1. Mg2Ag9In [P4/mmm]: r²SCAN Ag 4d projected DOS at the Fermi level (states/eV per Ag atom) 0.035, In 5s projected DOS at the Fermi level (states/eV per In atom) 0.077, In 5p projected DOS at the Fermi level (states/eV per In atom) 0.52
2. Sr2Ni3PdSn4 [P-4m2]: r²SCAN dNN(Ni–Sn) 2.58 Å, dNN(Pd–Sn) 2.63 Å, dNN(Sr–Ni) 3.41 Å